Compound	Symmetry	System	Method	Remark	Result
In2PSb	P3m1	-	GGA-PBE	-	cell parameter a 4.440 Å; cell parameter along the c axis 7.333 Å; mass per unit volume 5.073 g/cm3; avg. NN distance rNN 2.662 Å
Pt3Pd5Si8	Cm	-	GGA-PBE	-	V/N 15.2 Å3/atom
SrGa2	P6/mmm	-3% uniaxial strain along [1-100]	optB88-vdW	doubtful	strain energy per atom 8.196 meV per atom
W2Mo2SSe7	P3m1	biaxial ε∥ = -1%, (0001) plane	PBE+D3(BJ)	-	electron effective mass 0.52 m₀
HfZr2SiO8	P-4m2	-	MACE-MPA-0 (machine-learned potential)	without LO-TO splitting	highest optical phonon frequency at Γ 704 cm⁻¹
Mo	-	at 20 GPa	LDA (VWN)	-	density of states N(E) averaged over approximately EF ± 0.2 eV 0.617 states/eV per atom; mean Fermi velocity ⟨vF⟩ 8.350 10⁵ m/s
Sn2GeSi5	Pm	+1.5% biaxial strain in the (100) plane	r2SCAN+rVV10	doubtful: the gap is so narrow that the bands may be crossed or inverted	computed Eg (direct) 0.115 eV
Hf5S2Se8	P-3m1	P-3m1-ordered, unlike-pair fraction 10%	PET-MAD-S 1.6+D3(BJ) (machine-learned potential)	-	V/N 24.5 Å3/atom
Sb2SC	P63/mmc	-	LAK	doubtful: it includes the strain energy of another functional's geometry	E_form 0.95 eV per atom
Cu3Au-type PtNi3	-	at 6 GPa	TPSS	-	density of states N(E) averaged over approximately EF ± 0.2 eV 1.463 states/eV per atom; mean Fermi velocity ⟨vF⟩ 2.691 10⁵ m/s; spin polarization near the Fermi level -63.91 %; highest spin magnetic moment among all atomic sites 0.712 μ_B
In2Ga2AlP5	R3m	at 1 GPa	SCAN	-	V/N 22.1 Å3/atom
NbW2S5Se	-	sheet, -3% uniaxial strain along a shortest lattice vector	GGA-PBEsol	doubtful	E_vac − EF 5.74 eV
α-MnTe	P63/mmc	no spin	r²SCAN	doubtful: it includes the strain energy of another functional's geometry	ΔE vs. FM start 1464 meV per Mn atom
Hf2ZrTiN4	C2/m	-	r²SCAN	-	V/N 11.3 Å3/atom
Zn4Te2SSe	P1	-	GGA-PBEsol	-	mh* (harmonic average over directions) 0.210 m₀; energy per atom referenced to the Amm2 atomic arrangement -2.063 meV per atom
SiSb	P63/mmc	-	r²SCAN	doubtful: it includes the strain energy of another functional's geometry	ΔE relative to P-6m2 -482.4 meV per atom